| Formula | Symmetry | System | Method | Remark | Result |
|---|---|---|---|---|---|
| hydrogenated amorphous silicon carbide (SiC:H) with 42% H (modelled as Si40C44H60) | - | one CO molecule, at one cell's bottleneck, in a ring of 9 Si and 9 C atoms, centred 1.61 Å from the nearest atom of the undisturbed glass, closest contact C to H 1.85 Å, at the transition state | r²SCAN+rVV10 | the glass is a bond-switching model; for the intact gas, which may also react with the glass | Bader charge of the molecule -0.11 e; bond length in the molecule 1.144 Å; largest displacement of an atom of the glass 1.09 Å; strain energy of the glass 0.97 eV |
| monoclinic gallia | - | hafnium substitutional on gallium complexed with the oxygen self-interstitial, charge 0, spin 1/2, on the Ga site with 6 O at a mean 2.00 Å, about C1 symmetry, nucleus: Ga with 4 O at 1.83 to 1.89 Å, 2.37 Å from the atom with the most spin | DD-PBE0 on HSE06 geometries | this charge is never the stable one; the isotropic part lacks core polarization | isotropic ⁶⁹Ga hyperfine coupling a -42.9 MHz; axial ⁶⁹Ga hyperfine coupling b (A∥ = a + 2b) -1.20 MHz |
| tetragonal SrTiO3(001) with SrO termination, initially bare, after exchange of 0.8 O/nm², each for 2 Br | - | removal of one surface atom as SrBr2(g), 1.21 nm² surface cell | rev-vdW-DF2//r²SCAN+rVV10 | not checked against measurements; an upper bound | removal energy (at the easiest site found, with any ligands taken from the surface) 5.68 eV |
| amorphous mixed oxide of indium, gallium and zinc in the atomic proportions 1:3:6 | - | In atom (bonded to 5 O; 3.25 Å from the defect) at interstitial H (charge +1; as a hydroxyl; nearest metals Ga at 2.5 Å, Zn at 2.6 Å, In at 3.0 Å, Zn at 3.0 Å and Zn at 3.1 Å) | HSE06 on r²SCAN geometries | such values missed their lab check, which had only other elements; a learned potential made the glass | quadrupole coupling C_Q of ¹¹⁵In 160 MHz |
| amorphous mixed oxide of indium, gallium and zinc in the atomic proportions 4:1:1 | - | O atom (bonded to 2 In and 1 Ga; 3.51 Å from the defect) at interstitial H (charge -1; as a hydroxyl; nearest metals Zn at 2.4 Å, In at 2.6 Å, In at 2.7 Å, In at 3.0 Å and In at 3.3 Å) | HSE06 on r²SCAN geometries | such values missed their lab check; a learned potential made the glass; metals trap two of the electrons, and in HSE06 such forms are almost never as stable as charge +1; includes a lasting rearrangement of the glass | quadrupole coupling C_Q of ¹⁷O 5.03 MHz |
| indium monophosphide (InP) | - | silicon substitutional on indium complexed with an indium vacancy, most favourable atomic arrangement for each defect charge | HSE06 | - | transition level above valence band (-1/-2) 0.72 eV; pressure coefficient of the transition level's height above the valence band (-1/-2) -28 meV/GPa; pressure coefficient of the transition level's depth below the conduction band (-1/-2) 116 meV/GPa |
| amorphous mixed oxide of indium, gallium and zinc in the atomic proportions 2:1:3 | - | O atom (bonded to 2 In and 2 Zn at 1.99 to 2.24 Å), quenched sample no. 7, free of defects | r2SCAN | such values missed their lab check; a learned potential made the glass | quadrupole coupling C_Q of ¹⁷O -2.63 MHz; field-gradient asymmetry η 0.40 |
| β-Si3N4(0001) with 6.0 F and 6.0 NH per nm² | - | etch step (*N)2(*NH)SiF + Cl(g) → (*N)2SiClF + *NH• (Cl• breaking the Si-N back bond (to *NH), from the Si side), 1.50 nm² cell | HSE06-D3(BJ)//r²SCAN+rVV10 with a CCSD(T) cluster correction | this method missed its lab check on barriers; a higher saddle may lie on the way; a lower path may exist; any barrier to the etchant's arrival is left out; other bonds change too; semilocal DFT tends to lower or remove radicals' barriers; the saddle covers only a later part of the step; the saddle covers only part of the step; the saddle may be that of another motion | reverse barrier 0.41 eV |
| zinc monoxide (ZnO) | - | lithium substitutional on zinc, charge -1, C3v symmetry, local vibrational mode: the 2nd highest of 2, in a phonon gap | PBEsol at r²SCAN's lattice | its lab check passed, but had no case like this | harmonic wavenumber 336 cm-1 |
| amorphous mixed oxide of indium, gallium and zinc in the atomic proportions 3:2:1 | - | Ga atom (bonded to 6 O at 1.88 to 2.31 Å), quenched sample no. 6, free of defects | r2SCAN | such values missed their lab check; a learned potential made the glass | quadrupole coupling C_Q of ⁷¹Ga -25.1 MHz; field-gradient asymmetry η 0.57 |
| ZrB2 | P6/mmm | Mg migration by the vacancy mechanism, on Zr's site, paired with a vacancy of Zr, rich limits set by the pure elements or spontaneous vacancies, ignoring other compounds | optB86b-vdW on r²SCAN geometries | the same calculation in r2SCAN missed its lab check; may not be converged with the cell's size; diffusion in real samples may be far faster | activation energy of diffusion with equilibrium vacancies (Zr-rich) 10.89 eV; activation energy of diffusion with equilibrium vacancies (B-rich) 7.73 eV |
| monoclinic zirconium oxide | - | technetium substitutional on zirconium, M_tot = 3 μ_B at q = 0, M_tot = 2 μ_B at q = -1 | r2SCAN | - | mass-weighted displacement ΔQ between the charge states (0/-1) 1.20 amu^½ Å; largest displacement of an atom between the charge states (0/-1) 0.13 Å |
| dissociative ionization of gaseous Fe(CO)4(PF3) by electron impact to give Fe(CO)3(PF3) + CO⁺ + 2 e⁻ | - | - | PBE0-D3(BJ)//ωB97X-D3(BJ) | not checked against measurements; the double hybrid and the other functionals disagree; a ground state's spin is unsure | thermochemical threshold energy at 0 K 15.59 eV |
| gaseous Mo(NtBu)H2 | - | name: (tert-butylimido)dihydridomolybdenum | G0W0@ωB97X-D3(BJ)//ωB97X-D3(BJ) | not checked against measurements | binding energy of occupied level 7 (counted from the highest, with levels of like energy grouped) 11.3 eV; binding energy of occupied level 8 (counted from the highest, with levels of like energy grouped) 11.5 eV; binding energy of occupied level 9 (counted from the highest, with levels of like energy grouped) 12.7 eV; binding energy of occupied level 10 (counted from the highest, with levels of like energy grouped) 13.1 eV; binding energy of occupied level 11 (counted from the highest, with levels of like energy grouped) 13.5 eV; binding energy of occupied level 12 (counted from the highest, with levels of like energy grouped) 14.3 eV |
| clean W(110) surface | - | N atom (bonded to 3 F, and to W of the surface) of intact adsorbed NF3, at a coverage of 0.88/nm² | r²SCAN ΔSCF on r²SCAN+rVV10 geometries | its lab check passed, but had no case like this; at best metastable, as a reacted form is lower | core-level N 1s binding energy (from the Fermi level, calibrated to one measured line) 404.97 eV |
| a-InZnO (In:Zn = 2:1) | - | In atom (bonded to 6 O at 2.12 to 2.26 Å), quenched sample no. 3, free of defects | HSE06 on r²SCAN geometries | such values missed their lab check, which had only other elements; a learned potential made the glass | quadrupole coupling C_Q of ¹¹⁵In -56 MHz |
| rock-salt ZnO with 4.17% Ti substitution and 4.17% compensating cation vacancies (both per cation site) | - | zero pressure, one Zn44Ti2O48 SQS | PBEsol | not checked against measurements | lattice constant a 4.257 Å |
| elemental silicon (Si) | - | substitutional gold complexed with substitutional antimony, charge -1, spin 1/2, about Cs symmetry, nucleus: Au with 3 Si at 2.35 to 2.37 Å and 1 Sb at 2.64 Å, part of the defect and with the most spin | HSE06 | transition-metal guests' couplings missed their lab check; the orbital term is left out, and may be large | principal ¹⁹⁷Au hyperfine value (smallest in size) -0.79 MHz; principal ¹⁹⁷Au hyperfine value (middle in size) -57.6 MHz; principal ¹⁹⁷Au hyperfine value (largest in size) -66.1 MHz; core-polarization part of the isotropic ¹⁹⁷Au hyperfine coupling -5.44 MHz |
| one Cl atom replacing one O atom in a-InGaZnO4 at a reduced density of 5.24 g/cm³ | - | oxygen position formerly bound to one gallium (1.82 Å) and two indium atoms (2.15, 2.19 Å) | HSE06 | a learned potential made the glass; not checked against measurements; one site in one model | Fermi level, counted upwards from the conduction band minimum, at which the ion takes two electrons and parts into a neutral O vacancy and a distant ion (charge +1) 0.31 eV |
| fluorinated monoclinic HfO2(-111), with 18.3 F per nm² | - | surface O atom (bonded to 3 Hf; 4.7 Å below the adsorbate-free surface's top heavy atom; one of 2 alike) beside intact adsorbed TaCl5, coverage 0.76 per nm² | PBEsol ΔSCF on r²SCAN+rVV10 geometries | its lab check passed, but had no case like this; the surface is metastable, as it has a lower form; partly dissociated, with a bond stretched by over 18%; a bond of the surface opens | core-level O 1s binding energy (from the vacuum level of the adsorbate-free surface, calibrated to one measured line) 537.39 eV; core-level O 1s binding-energy shift (relative to the substrate's own line) -0.44 eV |
| Ru(10-10) with 1.1 F/nm² on the terrace | - | etch step *Ru + *F → RuF(g) (the Ru is an adatom, and takes F from the terrace), 0.92 nm² surface cell | rev-vdW-DF2//r²SCAN+rVV10 | not checked against measurements; its electronic state is in doubt; r2SCAN+rVV10's magnetism here may be an artefact | reaction energy (to the adsorbed products, before desorption) 0.14 eV; reaction energy (to the adsorbed product in its lowest form found) -0.38 eV |
| vanadium trialuminide (VAl3) | I4/mmm, No. 139 | tI8 D0₂₂, stretched along [100] under uniaxial stress | r2SCAN | run without spin, though a magnetic state lies lower at the highest stress; past the first instability in r2SCAN | transverse strain (along [010], at 13.8% tensile strain) -6.1 %; transverse strain (along [010], at 15% tensile strain) -7.2 %; transverse strain (along [010], at 15.6% tensile strain) -7.7 %; transverse strain (along [010], at 16.2% tensile strain) -9.8 %; transverse strain (along [010], at 17.5% tensile strain) -19.5 % |
| H-covered Ge(110) with one adatom bound to each topmost Ge | - | etch step (*Ge)(*GeH)2Ge(NH2) + HCl(g) → (*Ge)(*GeH)GeCl(NH2) + *GeH2 (HCl breaking the Ge-Ge chain bond), 1.36 nm² surface cell | r²SCAN+rVV10 | not checked against measurements; a proton is already shared or passed in the adsorbed state | adsorption energy before reaction (negative if bound) -0.67 eV |
| amorphous SiO2 surface with an OH density of 4.1 nm⁻² | - | etch step (*O)2Si(OH)2 + HF(g) + NH3(g) → (*O)2SiF(OH) + H2O(g) + NH3(g) (HF replacing OH, with NH3 as the proton's relay), Si site, starting Si-O bonds (Å): 1.60, 1.63, 1.64, 1.64, cell 1.45 nm² | ωB97M-V//r²SCAN+rVV10 with a CCSD(T) cluster correction | not checked against measurements; a proton is already shared or passed in the adsorbed state; one patch of a glass that a learned potential made; one site of one small amorphous model; the surface is metastable, as it has a lower form | co-adsorption energy of both molecules before reaction (negative if bound) -1.55 eV |
| a-InGaO (In:Ga = 1:1) | - | O atom (bonded to 1 In and 2 Ga; 3.53 Å from the defect) at an O vacancy (charge +2; the missing O was bonded to 2 In and 2 Ga; nearest metals Ga at 2.0 Å, Ga at 2.1 Å, In at 2.4 Å, In at 2.5 Å and Ga at 3.2 Å) | HSE06 on r²SCAN geometries | such values missed their lab check; a learned potential made the glass | quadrupole coupling C_Q of ¹⁷O 2.97 MHz |
| aluminium nitride (AlN) | - | gallium substitutional on aluminum complexed with a sulfur substitutional on nitrogen, charge 0, spin 1/2, about Cs symmetry, nucleus: Al with 4 N at 1.87 to 1.90 Å, 4.93 Å from the atom with the most spin, mean of 2 alike | DD-PBE0 on HSE06 geometries | the isotropic part lacks core polarization | isotropic ²⁷Al hyperfine coupling a 32.0 MHz; axial ²⁷Al hyperfine coupling b (A∥ = a + 2b) 1.28 MHz |
| monoclinic (P21/c) Hf0.5Zr0.5O2 with La on 6.25% of the cation sites and Cl on 3.12% of the anion sites | - | stress-free, one quasi-random Hf15Zr15La2O62Cl2 cell | PBEsol | not checked against measurements | computed band gap (counting any defect levels) 3.65 eV |
| (2×1)-reconstructed Si0.5Ge0.5(100) surface with each dimer atom terminated by one chlorine atom | - | etch step (*Ge)GeCl3 + H(g) → *Ge• + GeHCl3(g) (H• breaking the last Ge-Ge back bond; once the site has reacted with 2 Cl2), at a site with one Ge that starts bonded to Cl at 2.17, Cl at 2.17, Cl at 2.19 and Ge at 2.57 Å, whose 2.57 Å bond breaks, 1.22 nm² cell | r²SCAN+rVV10 | includes the strain of a crowded layer; one random arrangement of the alloy | change in the cell's outward dipole (at the transition state, from the surface before the step) 0.11 e Å; Hirshfeld charge of the reacting H atom (at the transition state) 0.01 e |
| α-Al2O3 | R-3c | N on O's site next to interstitial Cu, charge -1, spin 1/2, about C1 symmetry | PBEsol on HSE06 geometries | this charge is never the stable one | net spin on all the Al atoms 0.29 electrons; net spin on all the Cu atoms 0.20 electrons; net spin on all the N atoms 0.01 electrons; net spin on all the O atoms 0.50 electrons |
| the reaction Ta(CH3)3(NH)Cl2* → Ta(CH3)2(NH)Cl2* + CH3* on N-terminated ε-TaN(10-11) | - | - | rev-vdW-DF2 | this method missed its lab check | activation barrier from the adsorbed reactant 0.11 eV |
| Si dangling bond (backed by two Si and one Ge) with added F near the interface of nitrided SiO2 on Si0.75Ge0.25(110) strained to Si | - | Si0.75Ge0.25 side of interface 1, d = 0.7 Å | r2SCAN | one site in one model; the site was built around H, so may be tight; a lower structure may be missing; not checked against measurements | binding energy (positive if bound) relative to a free F atom (charge 0 before and after) 5.73 eV; binding energy (positive if bound) relative to a free F atom (Fermi level at the VBM of Si0.75Ge0.25) 5.73 eV; binding energy (positive if bound) relative to a free F atom (Fermi level at mid-gap of Si0.75Ge0.25) 5.73 eV; binding energy (positive if bound) relative to a free F atom (Fermi level at the CBM of Si0.75Ge0.25) 5.63 eV |
| HfSiO4 | I41/amd | N on O's site next to Y on Hf's site, in its lowest form at each charge | DD-r²SCAN | the pair may not be bound; not checked against measurements | lowest principal value of the elastic dipole (positive if it expands the crystal) (charge -2, Fermi level at the valence band top) 18.3 eV; middle principal value of the elastic dipole (positive if it expands the crystal) (charge -2, Fermi level at the valence band top) 18.7 eV; highest principal value of the elastic dipole (positive if it expands the crystal) (charge -2, Fermi level at the valence band top) 23.9 eV |